DFT results

Calculations on Ga-Zn-O in the amorphous phase (Ga:Zn at. ratio 5:1) (defect-free, melt-quenched sample 7) with r²SCAN ΔSCF (remark: such values missed their lab check; a learned potential made the glass) yield a shift in the mean binding-energy separation (O 1s minus Ga 2p) with respect to crystalline β-Ga2O3 of 0.01 eV and a change in the site-averaged binding-energy spacing ΔEB(O 1s − Zn 2p) on going from crystalline ZnO to the sample of -0.02 eV.
With LAK ΔSCF on r²SCAN geometries, we obtain for a-In–Ga–Zn–O with cation ratio In:Ga:Zn = 2:1:2 (defectless) (remark: such values missed their lab check; a learned potential made the glass) a change in the average O 1s minus Ga 2p core-level binding-energy separation with respect to crystalline β-Ga2O3, mean over 7 quenched samples of -0.34 eV, a mean O 1s minus Ga 2p BE difference, change relative to crystalline β-Ga2O3 (min over 7 quenched samples) of -0.42 eV, a change in the mean O 1s − Ga 2p binding-energy difference relative to crystalline β-Ga2O3, highest of 7 quenched samples of -0.26 eV, a sample-to-sample variation (1σ) of the shift in the average O 1s minus Ga 2p binding-energy separation for 7 quenched samples of 0.06 eV, a sample-minus-crystalline In2O3 shift in the mean O 1s − In 3d binding-energy difference, averaged over 7 quenched samples of 0.07 eV and a minimum over 7 quenched samples of the change in the average O 1s minus In 3d binding-energy separation relative to crystalline In2O3 of -0.01 eV.